Calculated properties

With r2SCAN meta-GGA, we obtain for Co2Pt2CuAl [P4mm] a magnetic moment per atom of 0.66 μ_B/atom.
Calculations on WRuCoNi [Pmmm] with WC yield a magnetic moment per atom of 0.18 μ_B/atom.
Calculations on Fe3Pt3Sb2As [P-6] (on the lattice of Fe3Ni3Sb2As) with optB88-vdW yield a magnetic moment per atom of 0.71 μ_B/atom.
With r2SCAN meta-GGA, we obtain for Fe4Cu5 [I4/mmm] a magnetic moment per atom of 1.28 μ_B/atom.
Calculations on BaSr2NiO4 [C2/c] (at 5 GPa) with DFT (PBEsol) yield a magnetic moment per atom of 0.25 μ_B/atom.
With DFT (PBEsol), we obtain for Sc2MnIr2Sn [P-3m1] a magnetic moment per atom of 0.63 μ_B/atom.
Calculations on CoNi2In3 [P4/mmm] with LAK yield a magnetic moment per atom of 0.27 μ_B/atom.
Calculations on NiGeO3 [R3c] with HSE06 hybrid DFT (remark: not the ground state) yield a magnetic moment per atom of 0.40 μ_B/atom.